According to r2SCAN+rVV10 on rescaled rev-vdW-DF2 geometries, one Pd atom filling a single Mo vacancy 3.1 Å beneath the Si-terminated (112) facet of tetragonal-phase MoSi2 (remark: the same calculation in rev-vdW-DF2 missed its lab check on pure metals) has a Pd_Mo defect formation energy with chemical potentials from solid Pd and solid Mo of 1.43 eV and a segregation energy relative to the equivalent site 5.0 Å below the surface (negative if this site is favored) of -0.56 eV. According to RPBE on r2SCAN geometries, Si at an Ta site in a-TaC (sample mean, one value per site) (remark: not checked against measurements; a learned potential made the glass) has an E_sub (vs. bulk Si and bulk Ta) of 2.56 eV. According to rev-vdW-DF2, Ti substituting for one Ni atom at a depth of 5.0 Å in Ni/Si-terminated NiSi(010) (indices refer to a cell with b < a < c) (remark: this method missed its lab check on pure metals) has an E_sub (Ti from Ti(s), Ni to FM Ni(s)) of 1.34 eV. According to r2SCAN+rVV10 on rescaled rev-vdW-DF2 geometries, Hf in place of one Co atom 4.3 Å below the Co/Si-terminated CoSi(100) surface (remark: the same calculation in rev-vdW-DF2 missed its lab check on pure metals; the slab may have a lower magnetic state; the clean slab may be magnetic) has an E_sub (Hf from Hf(s), Co to FM Co(s)) of 2.84 eV. According to BEEF-vdW on rescaled rev-vdW-DF2 geometries, the F_Cu defect 3.5 Å beneath the Al-terminated (001) surface of θ-CuAl2 (fluorine relaxes away from the ideal site) (remark: the same calculation in rev-vdW-DF2 missed its lab check on pure metals) has an energy to replace one copper atom with fluorine, referred to gaseous HF less half a molecule of H2 and to solid copper of 0.83 eV. According to rev-vdW-DF2, Zn in place of one Cu atom in the top plane of the Cu(110) surface (remark: this method missed its lab check on pure metals) has a Zn_Cu defect formation energy with chemical potentials from solid Zn and solid Cu of -0.56 eV and a segregation energy relative to the equivalent site 3.7 Å below the surface (negative if this site is favored) of -0.35 eV. According to RPBE on rescaled rev-vdW-DF2 geometries, substitutional P on the Ti site 1.3 Å below the Si-terminated C49-TiSi2(021) surface (axes a < c < b, P relaxes off the site) (remark: the same calculation in rev-vdW-DF2 missed its lab check on pure metals; the real surface would probably be partly covered by its own adatoms; metastable, as the impurity lies lower away from the site) has a substitutional impurity formation energy (μ_P set by gaseous PH3 minus 3/2 H2, μ_Ti by bulk solid Ti) of 2.40 eV. At the RPBE on rescaled rev-vdW-DF2 geometries level, antimony incorporated at one lattice site of the silicon plane that terminates the (112) surface of tetragonal WSi2 (remark: the same calculation in rev-vdW-DF2 missed its lab check on pure metals) shows a substitutional impurity formation energy (μ_Sb set by gaseous SbH3 minus 3/2 H2, μ_Si by bulk solid Si) of -1.74 eV and a segregation energy relative to the equivalent site 4.4 Å below the surface (negative if this site is favored) of -2.83 eV. At the r2SCAN+rVV10 on rescaled rev-vdW-DF2 geometries level, I in place of one Rh atom 4.0 Å below the Rh(110) surface (remark: the same calculation in rev-vdW-DF2 missed its lab check on pure metals) shows an energy to replace one rhodium atom with iodine, referred to gaseous HI less half a molecule of H2 and to solid rhodium of 2.32 eV and a segregation energy relative to the equivalent site 5.2 Å below the surface (negative if this site is favored) of -0.09 eV. At the BEEF-vdW on rescaled rev-vdW-DF2 geometries level, Ti in place of one Mo atom in the top plane of the Mo(110) surface (remark: the same calculation in rev-vdW-DF2 missed its lab check on pure metals) shows a Ti_Mo defect formation energy with chemical potentials from solid Ti and solid Mo of -0.95 eV and a segregation energy relative to the equivalent site 4.4 Å below the surface (negative if this site is favored) of -0.08 eV. According to r²SCAN, Cu at an Ta site in a-Ta75Si25 (sample mean, one value per site) (remark: not checked against measurements; a learned potential made the glass) has an E_sub (vs. bulk Cu and bulk Ta) of 0.47 eV. At the rev-vdW-DF2 level, one Ru-for-Si substitution 0.4 Å deep in NbSi2(10-12) with Si termination (remark: this method missed its lab check on pure metals) shows a Ru_Si defect formation energy with chemical potentials from solid Ru and solid Si of 1.61 eV and a segregation energy relative to the equivalent site 4.1 Å below the surface (negative if this site is favored) of -0.26 eV. At the r2SCAN+rVV10 on rescaled rev-vdW-DF2 geometries level, one Ga atom filling a single Mo vacancy 1.5 Å beneath the Si-terminated (110) facet of Mo3Si (gallium relaxes away from the ideal site) (remark: the same calculation in rev-vdW-DF2 missed its lab check on pure metals) shows a substitutional impurity formation energy (μ_Ga set by gaseous GaH3 minus 3/2 H2, μ_Mo by bulk solid Mo) of -0.85 eV and a segregation energy relative to the equivalent site 4.1 Å below the surface (negative if this site is favored) of -0.81 eV. At the r2SCAN+rVV10 on rescaled rev-vdW-DF2 geometries level, substitutional Mg at a top-layer Ni site of the Ni-terminated δ-Ni2Si(100) surface (indices refer to a cell with b < a < c) (remark: the same calculation in rev-vdW-DF2 missed its lab check on pure metals; the clean slab may be magnetic; run without spin, though it may be magnetic) shows an E_sub (Mg from Mg(s), Ni to FM Ni(s)) of -0.53 eV. According to BEEF-vdW on rescaled rev-vdW-DF2 geometries, the O_Ru defect 4.4 Å below the Ru(10-11) surface (oxygen relaxes away from the ideal site) (remark: the same calculation in rev-vdW-DF2 missed its lab check on pure metals) has an energy to replace one ruthenium atom with oxygen, using gaseous H2O minus H2 as the source and solid ruthenium as the sink of 3.86 eV. According to RPBE on rescaled rev-vdW-DF2 geometries, the O_W defect 4.6 Å below the W(100) surface (oxygen relaxes away from the ideal site) (remark: the same calculation in rev-vdW-DF2 missed its lab check on pure metals) has an energy to replace one tungsten atom with oxygen, using gaseous H2O minus H2 as the source and solid tungsten as the sink of 3.79 eV. According to BEEF-vdW on rescaled rev-vdW-DF2 geometries, a single Sb-for-Al substitution in the surface plane of RhAl(110) with mixed Al/Rh termination (remark: the same calculation in rev-vdW-DF2 missed its lab check on pure metals) has a substitutional impurity formation energy (μ_Sb set by gaseous SbH3 minus 3/2 H2, μ_Al by bulk solid Al) of -1.40 eV and a segregation energy relative to the equivalent site 4.3 Å below the surface (negative if this site is favored) of -2.83 eV. According to BEEF-vdW on rescaled rev-vdW-DF2 geometries, Rh in place of one Co atom 3.8 Å below the Si-terminated CoSi2(111) surface (remark: the same calculation in rev-vdW-DF2 missed its lab check on pure metals; the thin clean slab is slightly more stable with its upper planes slid) has an E_sub (Rh from Rh(s), Co to FM Co(s)) of 0.05 eV. According to RPBE on rescaled rev-vdW-DF2 geometries, one O-for-Si substitution 2.7 Å deep in IrSi(011) with Si termination (off-site relaxation of O, indices for a cell with b < a < c) (remark: the same calculation in rev-vdW-DF2 missed its lab check on pure metals) has an energy to replace one silicon atom with oxygen, using gaseous H2O minus H2 as the source and solid silicon as the sink of 5.43 eV and a segregation energy relative to the equivalent site 4.5 Å below the surface (negative if this site is favored) of 0.28 eV. According to BEEF-vdW on rescaled rev-vdW-DF2 geometries, a single Cl-for-Pd substitution in the uppermost atomic plane of Pd(111) (chlorine relaxes away from the ideal site) (remark: the same calculation in rev-vdW-DF2 missed its lab check on pure metals) has an energy to replace one palladium atom with chlorine, referred to gaseous HCl less half a molecule of H2 and to solid palladium of -0.07 eV and a segregation energy relative to the equivalent site 4.5 Å below the surface (negative if this site is favored) of -2.11 eV. According to BEEF-vdW on rescaled rev-vdW-DF2 geometries, Br in place of one Si atom 1.4 Å below the Si-terminated MnP-type RhSi(011) surface (axes b < a < c) (remark: the same calculation in rev-vdW-DF2 missed its lab check on pure metals; metastable, as the impurity lies over 1 eV lower away from the site) has an energy to replace one silicon atom with bromine, referred to gaseous HBr less half a molecule of H2 and to solid silicon of 3.17 eV. According to RPBE on r2SCAN geometries, P on W's site in amorphous WN (mean over sites) (remark: not checked against measurements; a learned potential made the glass) has an E_sub (vs. bulk P and bulk W) of 0.93 eV. At the RPBE on rescaled rev-vdW-DF2 geometries level, a single B-for-Ir substitution in the uppermost atomic plane of Ir(100) (boron relaxes away from the ideal site) (remark: the same calculation in rev-vdW-DF2 missed its lab check on pure metals; the real surface reconstructs, unlike this one) shows a substitutional impurity formation energy (μ_B set by gaseous BH3 minus 3/2 H2, μ_Ir by bulk solid Ir) of -1.16 eV and a segregation energy relative to the equivalent site 3.8 Å below the surface (negative if this site is favored) of -1.81 eV. According to BEEF-vdW on rescaled rev-vdW-DF2 geometries, Ti in place of one Si atom in the top plane of the Si-terminated TaSi2(10-12) surface (remark: the same calculation in rev-vdW-DF2 missed its lab check on pure metals) has a Ti_Si defect formation energy with chemical potentials from solid Ti and solid Si of 1.17 eV and a segregation energy relative to the equivalent site 4.2 Å below the surface (negative if this site is favored) of 0.19 eV.